Relaxed structures from a DFT study of Te on P's site next to a vacancy of P in GaP (F-43m)

They can include metastable forms and reference structures, such as a clean host or a free molecule. Learned potentials proposed many of the starting structures, and made any amorphous part.

A periodic cell (Ga128P126Te, charge +2), relaxed in r2SCAN:
255
Lattice="-10.9039 10.9039 10.9039 10.9039 -10.9039 10.9039 10.9039 10.9039 -10.9039" pbc="T T T"
Ga 10.909 10.894 -10.852
Ga 8.229 10.894 -8.171
Ga 11.47 8.251 -7.61
P 6.78 6.829 -6.774
P 9.612 9.539 -6.776
P 6.837 12.254 -6.817
Ga 13.454 8.218 -5.626
Ga 8.183 8.207 -5.459
Ga 5.458 10.907 -5.458
Ga 10.665 5.23 -5.208
P 14.87 6.849 -4.211
P 6.805 4.084 -4.082
P 17.701 4.104 -4.097
P 9.52 6.848 -4.057
P 6.818 9.546 -4.087
P 4.093 12.265 -4.094
Ga 5.44 2.719 -2.715
Ga 10.884 2.696 -2.698
Ga 16.352 2.737 -2.729
Ga 8.149 5.432 -2.694
Ga 13.632 5.488 -2.732
Ga 5.452 8.178 -2.731
Ga 10.927 8.202 -2.704
Ga 8.179 10.913 -2.725
Ga 5.462 13.622 -2.737
P 6.816 1.363 -1.362
P 12.273 1.357 -1.356
P 17.716 1.372 -1.365
P 4.085 4.097 -1.366
P 9.541 4.087 -1.355
P 14.984 4.104 -1.38
P 6.809 6.823 -1.356
P 12.265 6.819 -1.357
P 4.091 9.537 -1.366
P 9.539 9.548 -1.362
P 6.815 12.267 -1.361
P 4.094 14.988 -1.372
P 1.403 17.733 -1.397
P 1.36 1.35 -1.339
Ga 5.452 0.009 0.003
Ga 10.898 -0.004 0.008
Ga 16.34 0.026 -0.001
Ga 2.721 2.742 -0.004
Ga 8.173 2.722 0.01
Ga 13.625 2.742 -0.004
Ga 5.448 5.451 0.005
Ga 10.904 5.454 0.009
Ga 2.727 8.17 -0.006
Ga 8.186 8.178 0.003
Ga 5.467 10.885 -0.009
Ga 2.77 13.57 -0.037
P 4.114 1.408 1.348
P 1.369 14.931 1.347
P 1.401 -1.365 1.435
P 6.814 -1.356 1.362
P 12.267 -1.362 1.366
P 17.702 -1.331 1.386
P -1.356 1.375 1.371
P 9.54 1.364 1.366
P 14.985 1.379 1.362
P 1.359 4.099 1.361
P 6.824 4.101 1.363
P 12.265 4.092 1.365
P 4.089 6.817 1.363
P 9.545 6.818 1.364
P 1.36 9.53 1.357
P 6.822 9.535 1.364
P 12.264 9.541 1.363
P 4.103 12.24 1.363
Te -1.183 17.797 1.543
Ga 2.964 16.138 2.494
Ga 5.473 -2.702 2.75
Ga 10.904 -2.725 2.73
Ga 16.337 -2.725 2.724
Ga 8.177 0.004 2.731
Ga 13.627 0.006 2.723
Ga 2.768 0.066 2.702
Ga 0.008 2.74 2.735
Ga 5.465 2.75 2.73
Ga 10.904 2.726 2.727
Ga 16.369 2.721 2.723
Ga 13.635 5.449 2.726
Ga 2.725 5.456 2.725
Ga 8.184 5.458 2.728
Ga -0.011 8.169 2.716
Ga 5.457 8.172 2.724
Ga 10.907 8.178 2.727
Ga 2.733 10.874 2.718
Ga 8.185 10.9 2.722
Ga 0.005 13.568 2.732
Ga 5.479 13.599 2.707
P 6.82 -4.085 4.088
P 12.264 -4.091 4.092
P 9.539 -1.363 4.087
P 14.991 -1.357 4.089
P 4.075 -1.342 4.069
P 1.368 1.375 4.095
P 6.808 1.365 4.087
P 12.266 1.364 4.088
P -1.365 4.098 4.086
P 4.091 4.1 4.091
P 9.54 4.088 4.088
P 15.001 4.083 4.085
P 1.358 6.816 4.084
P 6.819 6.816 4.09
P 12.269 6.813 4.087
P -1.37 9.53 4.087
P 4.093 9.532 4.091
P 9.544 9.542 4.09
P 1.363 12.23 4.09
P 6.821 12.26 4.096
P -1.38 14.93 4.096
P 4.102 14.97 4.114
Ga 13.626 -2.724 5.448
Ga 10.905 -0.003 5.445
Ga -2.731 2.742 5.448
Ga 8.175 2.726 5.45
Ga 13.636 2.723 5.444
Ga 10.907 5.448 5.445
Ga 8.177 8.183 5.447
Ga 13.625 8.179 5.449
Ga 2.714 13.585 5.44
Ga 10.903 -5.454 5.458
Ga 16.322 -5.457 5.478
Ga 5.445 -5.416 5.455
Ga 8.183 -2.721 5.455
Ga 5.445 0.007 5.46
Ga -0.025 0.066 5.495
Ga 2.726 2.742 5.453
Ga -0.002 5.456 5.452
Ga 5.454 5.458 5.453
Ga -2.733 8.17 5.454
Ga 2.724 8.172 5.45
Ga -0.009 10.874 5.46
Ga 5.451 10.897 5.452
Ga -2.764 13.569 5.497
P 12.263 -6.821 6.824
P 9.538 -4.089 6.815
P 14.977 -4.083 6.825
P 6.803 -1.365 6.805
P 12.264 -1.365 6.811
P 1.342 -1.341 6.803
P -1.379 1.408 6.842
P 4.087 1.374 6.814
P 9.533 1.351 6.804
P -4.093 4.097 6.812
P 1.364 4.1 6.818
P 6.816 4.092 6.816
P 12.27 4.085 6.809
P -1.364 6.817 6.816
P 4.091 6.816 6.818
P 9.544 6.816 6.807
P -4.093 9.536 6.818
P 1.364 9.532 6.82
P 6.82 9.543 6.819
P -1.363 12.24 6.83
P -6.821 12.265 6.82
P 4.09 12.264 6.817
P 1.387 14.97 6.827
Ga 5.388 -2.722 8.115
Ga 13.655 5.447 8.145
Ga 10.9 -8.183 8.192
Ga 13.618 -5.45 8.183
Ga 8.168 -5.446 8.174
Ga 10.902 -2.728 8.175
Ga 2.733 0.007 8.173
Ga 8.17 -0.005 8.175
Ga 13.639 -0.012 8.165
Ga 0.004 2.75 8.192
Ga 5.453 2.732 8.18
Ga 10.908 2.704 8.151
Ga -2.722 5.451 8.175
Ga 2.726 5.458 8.181
Ga 8.184 5.458 8.163
Ga -5.457 8.178 8.179
Ga -0.003 8.172 8.184
Ga 5.449 8.184 8.176
Ga 10.901 8.179 8.16
Ga -8.185 10.906 8.185
Ga -2.736 10.885 8.194
Ga 2.725 10.897 8.178
Ga 8.176 10.93 8.163
P 9.533 -6.811 9.539
P 6.771 -4.082 9.497
P 12.259 -4.088 9.542
P 4.078 -1.365 9.53
P 9.532 -1.368 9.533
P 12.263 1.346 9.528
P 1.361 1.365 9.535
P 6.812 1.362 9.539
P 4.089 4.092 9.543
P 9.534 4.063 9.517
P -4.083 6.822 9.537
P 1.363 6.816 9.546
P 6.819 6.807 9.546
P -6.814 9.546 9.545
P -1.362 9.535 9.549
P 4.092 9.543 9.547
P 9.563 9.573 9.525
P -1.364 4.102 9.551
Ga 11.027 5.345 10.763
Ga 8.09 8.313 10.816
Ga 8.176 -8.172 10.903
Ga 5.447 -5.446 10.895
Ga 10.895 -5.448 10.902
Ga 2.728 -2.722 10.91
Ga 8.15 -2.729 10.877
Ga 0.004 0.004 10.905
Ga 5.448 -0.005 10.897
Ga 10.903 -0.019 10.896
Ga -2.717 2.722 10.9
Ga 2.723 2.726 10.902
Ga 8.179 2.711 10.906
Ga -5.421 5.432 10.877
Ga 0.001 5.458 10.911
Ga 5.436 5.458 10.911
Ga -8.186 8.206 10.911
Ga -2.724 8.178 10.913
Ga 2.72 8.183 10.904
P 9.522 -4.085 12.249
P -6.784 6.847 12.248
P 6.812 -6.811 12.26
P 4.088 -4.09 12.265
P 6.806 -1.368 12.259
P 9.536 1.346 12.263
P -1.361 1.364 12.268
P 4.077 1.351 12.26
P -4.082 4.087 12.268
P 1.362 4.088 12.267
P 6.79 4.063 12.261
P -1.362 6.818 12.272
P 4.08 6.816 12.271
Ga 8.176 -5.448 13.622
Ga 5.448 -2.728 13.629
Ga 2.719 -0.003 13.632
Ga 8.169 -0.019 13.63
Ga 0 2.726 13.631
Ga 5.424 2.704 13.635
Ga 2.718 5.448 13.634
Ga -2.718 5.454 13.631
Ga 8.036 5.345 13.754
P 6.815 -4.088 14.986
P 4.084 -1.365 14.991
P 6.801 1.346 14.989
P 1.361 1.364 14.993
P -1.362 4.092 14.992
P 4.082 4.085 14.997
Ga 5.456 -5.45 16.345
Ga -0.004 0.006 16.354
Ga 5.438 -0.012 16.366
Ga -2.731 2.742 16.352
Ga 2.717 2.723 16.363
P 4.099 -4.084 17.704
P 1.362 -1.357 17.718
P -1.365 1.379 17.712

A periodic cell (Ga128P126Te, charge +2), relaxed in HSE06:
255
Lattice="-10.9302 10.9302 10.9302 10.9302 -10.9302 10.9302 10.9302 10.9302 -10.9302" pbc="T T T"
P 6.817 12.328 -6.807
Te 9.743 9.643 -6.652
Ga 8.059 8.093 -5.343
P 4.093 6.827 -4.093
P 9.546 6.767 -4.093
P 15.046 6.804 -4.073
P 6.798 9.578 -4.058
P 4.099 12.302 -4.098
Ga 8.159 5.402 -2.687
Ga 13.651 5.417 -2.744
Ga 2.725 5.461 -2.725
Ga 5.433 8.193 -2.706
Ga 8.205 10.958 -2.741
Ga 5.473 13.665 -2.738
Ga 2.74 16.392 -2.74
Ga 10.681 7.964 -2.475
P 1.367 1.372 -1.366
P 6.829 1.361 -1.363
P 17.768 1.368 -1.361
P 4.094 4.096 -1.361
P 9.565 4.071 -1.351
P 15.031 4.095 -1.364
P 1.363 6.826 -1.357
P 6.823 6.826 -1.359
P 4.085 9.569 -1.355
P 6.837 12.301 -1.365
P 4.104 15.026 -1.371
P 1.371 17.757 -1.371
P 12.322 6.804 -1.349
P 9.542 9.598 -1.33
Ga 5.461 0 0.002
Ga 10.929 -0.006 0.007
Ga 16.394 0.006 -0.002
Ga 2.727 2.735 0.008
Ga 8.189 2.713 0.017
Ga 13.663 2.725 0.001
Ga 10.912 5.431 0.032
Ga -0.002 5.46 0.015
Ga 5.454 5.457 0.012
Ga 2.722 8.199 0.005
Ga 8.168 8.178 0.036
Ga 5.467 10.93 -0.004
Ga 2.743 13.649 -0.013
P 6.84 -1.359 1.361
P 12.298 -1.366 1.372
P 17.768 -1.374 1.373
P -1.343 1.398 1.352
P 4.1 1.371 1.372
P 9.566 1.36 1.375
P 15.034 1.368 1.373
P 1.364 4.086 1.39
P 6.834 4.099 1.368
P 12.304 4.09 1.376
P 4.097 6.839 1.364
P 9.566 6.829 1.375
P 1.36 9.564 1.368
P 6.826 9.571 1.375
P 4.102 12.292 1.364
P 1.363 15.01 1.353
Ga 19.042 0.134 2.647
Ga 0.122 19.023 2.594
Ga 10.933 -2.727 2.741
Ga 16.381 -2.726 2.74
Ga 2.724 0.028 2.74
Ga 8.201 0 2.742
Ga 13.658 0.004 2.733
Ga 5.467 2.742 2.736
Ga 10.927 2.727 2.742
Ga 16.381 2.758 2.733
Ga -2.733 5.471 2.732
Ga 2.729 5.481 2.729
Ga 8.194 5.46 2.743
Ga 13.66 5.481 2.73
Ga -0.008 8.201 2.732
Ga 5.461 8.196 2.739
Ga 10.932 8.199 2.742
Ga 2.735 10.922 2.727
Ga 8.207 10.93 2.736
Ga 0.001 13.643 2.725
Ga 5.482 13.643 2.724
Ga 2.778 16.332 2.694
Ga -2.73 16.379 2.735
Ga 0.007 2.724 2.784
P 6.84 -4.101 4.101
P 12.297 -4.1 4.1
P 9.566 -1.363 4.105
P 15.022 -1.366 4.103
P 4.135 -1.332 4.077
P 6.833 1.373 4.099
P 12.298 1.366 4.104
P -1.358 4.111 4.107
P 4.126 4.144 4.084
P 9.565 4.099 4.103
P 15.023 4.114 4.099
P 1.364 6.841 4.098
P 6.842 6.844 4.1
P 12.296 6.834 4.102
P -1.384 9.568 4.081
P 4.1 9.566 4.1
P 9.57 9.567 4.101
P 1.364 12.285 4.093
P 6.84 12.29 4.101
P -1.369 15.012 4.096
P 4.114 15.001 4.1
P 1.372 17.697 4.081
P 1.405 1.366 4.168
Ga 2.99 -2.966 5.216
Ga 2.777 2.798 5.441
Ga 5.497 16.361 5.447
Ga 10.932 -5.465 5.467
Ga 8.207 -2.731 5.467
Ga 13.656 -2.737 5.471
Ga 5.489 0.025 5.491
Ga 10.932 0 5.471
Ga 16.377 0.001 5.463
Ga -2.681 2.724 5.473
Ga 8.199 2.737 5.471
Ga 13.662 2.738 5.463
Ga -5.451 5.46 5.463
Ga 0.01 5.479 5.475
Ga 5.48 5.489 5.471
Ga 10.932 5.465 5.467
Ga -2.734 8.201 5.458
Ga 2.733 8.201 5.465
Ga 8.206 8.203 5.468
Ga -0.01 10.92 5.456
Ga 5.471 10.924 5.464
Ga -2.74 13.643 5.466
Ga 2.741 13.631 5.456
Ga 0.007 16.331 5.472
Ga 0.567 0.087 6.033
P 6.84 -6.84 6.84
P 12.296 -6.831 6.833
P 9.566 -4.096 6.831
P 6.838 -1.363 6.832
P 12.295 -1.369 6.836
P 4.09 1.391 6.812
P 9.564 1.366 6.831
P -4.076 4.086 6.83
P 1.372 4.109 6.838
P 6.827 4.102 6.831
P 12.297 4.099 6.831
P -6.822 6.826 6.829
P -1.367 6.841 6.829
P 4.102 6.842 6.834
P 9.565 6.83 6.832
P -4.098 9.564 6.825
P 1.362 9.565 6.828
P 6.836 9.564 6.834
P -1.372 12.285 6.83
P 4.105 12.286 6.835
P -4.112 15.01 6.829
P 1.367 14.99 6.832
P -1.297 1.366 6.871
Ga 2.564 0.051 8.029
Ga 10.928 -8.192 8.197
Ga 8.194 -5.449 8.195
Ga 5.46 -2.696 8.201
Ga 10.93 -2.735 8.205
Ga 8.204 0.005 8.202
Ga 13.66 0.001 8.194
Ga 5.462 2.742 8.205
Ga 10.933 2.729 8.192
Ga -0.024 2.798 8.242
Ga -2.736 5.481 8.194
Ga 2.734 5.479 8.199
Ga 8.198 5.466 8.196
Ga -5.46 8.199 8.188
Ga 0 8.201 8.198
Ga 5.469 8.203 8.199
Ga 10.936 8.194 8.191
Ga -2.739 10.922 8.2
Ga 2.731 10.923 8.197
Ga 8.198 10.934 8.193
Ga -5.479 13.649 8.208
Ga -0.009 13.631 8.207
Ga 5.466 13.655 8.198
P 3.976 -1.333 9.441
P 9.564 -6.816 9.558
P 6.814 -4.084 9.556
P 9.562 -1.367 9.565
P 1.347 1.391 9.556
P 6.82 1.364 9.555
P 12.295 1.363 9.56
P -1.382 4.144 9.592
P 4.099 4.109 9.564
P 9.558 4.087 9.555
P -4.101 6.839 9.562
P 1.369 6.842 9.567
P 6.834 6.834 9.566
P -6.821 9.569 9.55
P -1.366 9.566 9.565
P 4.103 9.565 9.568
P 9.568 9.565 9.557
P 1.369 12.286 9.57
Ga 8.197 -8.172 10.916
Ga 5.462 -5.454 10.928
Ga 2.735 -2.696 10.925
Ga 8.189 -2.727 10.927
Ga 5.402 0.004 10.867
Ga 10.93 -0.002 10.928
Ga -2.729 2.742 10.932
Ga 2.74 2.742 10.928
Ga 8.191 2.727 10.928
Ga 10.937 5.443 10.904
Ga -5.453 5.457 10.919
Ga 0.005 5.489 10.945
Ga 5.467 5.471 10.933
Ga -8.171 8.192 10.899
Ga -2.727 8.196 10.927
Ga 2.734 8.203 10.934
Ga 8.205 8.204 10.916
Ga 0.026 0.025 10.955
P 6.829 -6.823 12.295
P 4.09 -4.084 12.28
P 9.557 -4.095 12.295
P 1.366 -1.363 12.304
P 6.788 -1.359 12.253
P -1.367 1.373 12.298
P 4.089 1.364 12.286
P 9.556 1.361 12.289
P -4.097 4.099 12.3
P 1.365 4.102 12.293
P 6.83 4.098 12.295
P -6.824 6.826 12.288
P -1.366 6.844 12.307
P 4.101 6.834 12.299
P 9.558 6.805 12.274
P -9.524 9.578 12.264
Ga 8.171 -0.004 13.636
Ga -5.43 8.178 13.633
Ga 5.462 -2.727 13.654
Ga 2.736 0.005 13.669
Ga 0.005 2.737 13.664
Ga 5.462 2.727 13.657
Ga -2.722 5.46 13.66
Ga 2.731 5.466 13.663
P 6.829 -4.095 15.022
P 4.099 -1.367 15.027
P 1.365 1.366 15.029
P 6.824 1.361 15.021
P -1.363 4.099 15.031
P 4.089 4.087 15.023
P 6.809 6.805 15.024
Ga 2.739 -2.735 16.396
Ga 0.005 0 16.397
Ga 5.462 -0.002 16.395
Ga -2.723 2.727 16.392
Ga 2.727 2.729 16.398
Ga 5.438 5.443 16.402
P 1.37 -1.369 17.761
P -1.362 1.366 17.763
P 4.095 1.363 17.76
Ga 2.729 0.001 19.126
Ga -0.002 0.001 21.843

A periodic cell (Ga128P126Te), relaxed in r2SCAN:
255
Lattice="-10.9039 10.9039 10.9039 10.9039 -10.9039 10.9039 10.9039 10.9039 -10.9039" pbc="T T T"
P 6.811 12.301 -6.786
Te 9.754 9.642 -6.604
Ga 5.463 10.897 -5.44
Ga 8.096 8.04 -5.326
Ga 13.268 8.101 -5.101
P 9.567 6.727 -4.083
P 4.096 6.806 -4.081
P 14.959 6.771 -4.071
P 6.823 9.546 -4.056
P 4.1 12.272 -4.09
Ga 11.26 8.101 -3.092
Ga 2.727 5.443 -2.718
Ga 8.19 5.405 -2.71
Ga 13.662 5.382 -2.695
Ga 5.453 8.173 -2.712
Ga 2.732 10.905 -2.732
Ga 8.269 10.889 -2.719
Ga 5.478 13.624 -2.726
Ga 2.735 16.347 -2.726
P 9.747 9.471 -1.553
P 1.364 1.368 -1.353
P 9.547 4.05 -1.354
P 4.093 4.082 -1.351
P 1.363 6.814 -1.365
P 6.843 6.809 -1.378
P 12.286 6.771 -1.398
P 4.094 9.546 -1.365
P 6.855 12.252 -1.379
P 4.102 14.986 -1.361
P 1.372 17.71 -1.358
P 6.803 1.348 -1.346
P 15.016 4.033 -1.342
Ga 8.298 8.185 -0.114
Ga 13.613 8.19 -0.069
Ga 0.014 -0.007 0.009
Ga 5.437 -0.005 0.03
Ga 10.895 -0.009 0.013
Ga 16.366 -0.002 0.009
Ga 2.727 2.72 0.025
Ga 8.177 2.706 0.009
Ga 13.633 2.697 0.014
Ga 10.912 5.438 -0.023
Ga 16.351 5.45 -0.006
Ga -0.003 5.456 0.003
Ga 5.47 5.456 -0.006
Ga 2.728 8.184 -0.011
Ga 5.483 10.899 -0.016
Ga 2.737 13.614 -0.008
P 4.105 6.832 1.341
P 9.564 6.812 1.335
P 6.889 9.528 1.292
P 4.107 12.251 1.35
P 1.397 -1.358 1.37
P 6.745 -1.376 1.436
P 12.266 -1.363 1.379
P 17.739 -1.37 1.382
P 4.074 1.348 1.402
P 9.53 1.347 1.38
P 15.004 1.349 1.383
P -1.333 1.397 1.358
P 1.365 4.097 1.375
P 6.822 4.087 1.36
P 12.268 4.076 1.357
P 1.361 9.54 1.352
P 1.366 14.966 1.359
P 6.813 14.99 1.369
P 4.075 17.713 1.39
Ga 0.128 18.943 2.642
Ga 10.896 -2.714 2.749
Ga 16.358 -2.723 2.745
Ga 8.152 -0.004 2.745
Ga 13.632 -0.005 2.741
Ga 19.029 0.116 2.671
Ga 5.455 2.732 2.727
Ga 10.901 2.72 2.726
Ga 16.35 2.745 2.732
Ga 2.735 5.486 2.708
Ga 8.192 5.459 2.707
Ga 13.624 5.463 2.702
Ga -0.009 8.185 2.714
Ga 5.5 8.189 2.68
Ga 10.917 8.18 2.703
Ga 2.737 10.893 2.712
Ga 8.198 10.899 2.699
Ga 0 13.588 2.704
Ga 5.463 13.61 2.723
Ga -2.722 16.324 2.728
Ga 2.743 16.308 2.736
Ga 5.34 -2.72 2.844
Ga 2.733 -0.014 2.815
Ga 0.013 2.743 2.771
P 6.788 -4.091 4.111
P 12.264 -4.082 4.103
P 9.526 -1.359 4.106
P 14.998 -1.366 4.107
P 1.413 1.42 4.142
P 6.783 1.351 4.103
P 12.267 1.362 4.095
P -1.356 4.121 4.094
P 9.536 4.085 4.083
P 14.985 4.106 4.082
P 4.132 4.163 4.06
P 1.364 6.834 4.08
P 6.846 6.838 4.07
P 12.264 6.813 4.078
P -1.389 9.543 4.062
P 4.118 9.536 4.061
P 9.559 9.545 4.073
P 1.366 12.244 4.08
P 6.833 12.25 4.077
P -1.386 14.921 4.064
P 4.1 14.953 4.093
P 1.371 17.63 4.113
P 3.9 -1.433 4.293
Ga 8.163 2.723 5.449
Ga 13.635 2.729 5.448
Ga 2.794 2.827 5.423
Ga 10.906 5.447 5.444
Ga -5.448 5.456 5.447
Ga 5.483 5.497 5.444
Ga -2.736 8.185 5.442
Ga 2.739 8.189 5.438
Ga 8.202 8.19 5.443
Ga 13.627 8.172 5.444
Ga -0.013 10.892 5.437
Ga 5.466 10.895 5.441
Ga 8.18 13.624 5.448
Ga -0.036 16.265 5.415
Ga 8.156 -2.724 5.464
Ga 13.631 -2.731 5.468
Ga 5.391 -0.012 5.464
Ga 10.898 0 5.457
Ga -2.68 2.742 5.464
Ga 0.011 5.479 5.462
Ga -2.746 13.588 5.45
Ga 2.724 13.602 5.454
Ga 5.43 16.341 5.459
Ga 0.654 0.276 6.104
P 12.266 -6.817 6.816
P 9.531 -4.09 6.811
P 6.784 -1.363 6.816
P 12.266 -1.363 6.819
P 9.531 1.363 6.811
P 4.116 1.451 6.801
P -4.076 4.097 6.815
P 1.372 4.121 6.823
P 6.829 4.12 6.809
P 12.269 4.087 6.813
P -6.815 6.814 6.814
P -1.371 6.834 6.815
P 4.1 6.836 6.813
P 9.556 6.821 6.811
P -4.099 9.54 6.812
P 1.358 9.539 6.809
P 6.832 9.541 6.812
P -1.371 12.244 6.817
P 4.098 12.245 6.813
P -4.091 14.967 6.817
P 1.365 14.961 6.815
P 6.81 14.98 6.815
P -1.308 1.42 6.864
Ga 2.506 0.174 7.958
Ga 10.902 -8.175 8.181
Ga 8.155 -5.44 8.171
Ga 5.384 -2.714 8.16
Ga 10.898 -2.732 8.174
Ga 8.159 -0.003 8.166
Ga 10.903 2.719 8.169
Ga -0.027 2.827 8.244
Ga 5.469 2.772 8.183
Ga -2.742 5.486 8.185
Ga 2.731 5.482 8.181
Ga 8.194 5.466 8.176
Ga -5.461 8.184 8.178
Ga -0.013 8.189 8.19
Ga 5.465 8.188 8.18
Ga 10.921 8.173 8.178
Ga -8.182 10.905 8.183
Ga -2.739 10.893 8.188
Ga 2.728 10.894 8.178
Ga 8.195 10.899 8.179
Ga -5.459 13.614 8.187
Ga 0.004 13.602 8.175
Ga 5.467 13.601 8.179
P 3.919 -1.298 9.37
P 9.536 -6.797 9.532
P 6.778 -4.073 9.523
P 9.528 -1.368 9.526
P 6.798 1.367 9.525
P 12.267 1.357 9.532
P 4.095 4.122 9.546
P 9.537 4.078 9.532
P 6.828 6.825 9.546
P -6.816 9.546 9.544
P 4.099 9.541 9.549
P 9.56 9.538 9.545
P 1.362 12.245 9.549
P 1.35 1.451 9.567
P -1.39 4.163 9.583
P -4.11 6.832 9.556
P 1.362 6.836 9.551
P -1.389 9.536 9.569
P 6.836 12.253 9.551
Ga 0.013 -0.012 10.842
Ga 5.353 0 10.804
Ga 8.185 -8.159 10.896
Ga 8.151 -2.724 10.885
Ga 10.899 -0.013 10.885
Ga -2.723 2.732 10.906
Ga 8.168 2.715 10.896
Ga 2.733 2.772 10.92
Ga 10.913 5.422 10.892
Ga -5.457 5.456 10.92
Ga -0.006 5.497 10.934
Ga 5.459 5.469 10.909
Ga -8.163 8.173 10.904
Ga 2.729 8.188 10.916
Ga 8.198 8.18 10.904
Ga -2.771 8.188 10.95
P 4.073 -4.073 12.228
P 1.365 -1.363 12.235
P 6.75 -1.353 12.201
P 9.529 1.341 12.245
P -1.347 1.351 12.234
P 4.075 1.367 12.249
P 6.817 -6.809 12.268
P 9.528 -4.078 12.254
P 1.358 4.12 12.28
P 6.81 4.083 12.26
P -1.38 6.838 12.297
P 4.096 6.825 12.278
P 9.54 6.782 12.255
Ga 8.175 -5.438 13.626
Ga 5.435 -2.724 13.602
Ga 2.715 -0.003 13.61
Ga 8.136 -0.012 13.587
Ga -0.002 2.724 13.614
Ga 5.445 2.715 13.619
Ga -2.744 5.459 13.643
Ga 2.726 5.466 13.645
P 6.803 -4.078 14.979
P 4.076 -1.368 14.978
P 6.794 1.341 14.98
P 1.361 1.363 14.982
P -1.368 4.085 14.987
P 4.082 4.078 14.988
P 6.804 6.782 14.99
Ga 0.006 0 16.349
Ga 5.434 -0.013 16.349
Ga 2.719 2.719 16.353
Ga -0.007 5.447 16.357
Ga 5.441 5.422 16.364
P 1.368 -1.363 17.717
P -1.355 1.361 17.718
P 4.082 1.358 17.718
